Calculated properties

VCo3 in Pm-3m / SCAN / mean density of states in a window of roughly ±0.2 eV centred on E<sub>F</sub> 0.582 states/eV per atom / mean carrier speed at the Fermi energy 3.224 10⁵ m/s
Ag<sub>7</sub>Cu in Pmmm / GFN1-xTB (tight binding) / average volume per atom 18.3 A^3/atom
SrGeP<sub>2</sub>O<sub>8</sub> in C2/m, (001) biaxial strain, ε = -2.4% / DD-r2SCANH / strong-absorption edge at α = 10 × 10⁴ cm⁻¹ 10.01 eV / spectral reflectance at 589 nm 5.010 % / n at 589 nm 1.577 / extinction coefficient κ (λ = 589 nm) 0.000 / n at 193 nm 1.657 / extinction coefficient κ (λ = 193 nm) 0.000
SrHgAs in P-6m2, with the lattice vectors of SrAuAs / PBEsol / mean density of states in a window of roughly ±0.2 eV centred on E<sub>F</sub> 0.547 states/eV per atom / mean carrier speed at the Fermi energy 5.300 10⁵ m/s / C11 105.1 GPa / C12 107.7 GPa / C13 37.42 GPa / C33 78.09 GPa
FeAg<sub>8</sub> in I4/mmm / LDA / mean density of states in a window of roughly ±0.2 eV centred on E<sub>F</sub> 0.760 states/eV per atom / spin polarization P close to the Fermi level -66.95 % / maximum local spin moment 2.817 μ_B
CdPtF6 in P-31c / PBEsol / effective mass of electrons 1.60 m0
V2AlC in R-3m / PET-OMat-S (machine-learned potential) / average volume per atom 12.3 A^3/atom
Au<sub>4</sub>Al<sub>4</sub>TeSe<sub>7</sub> in Pm / HSE06 / computed minimum direct energy gap 2.575 eV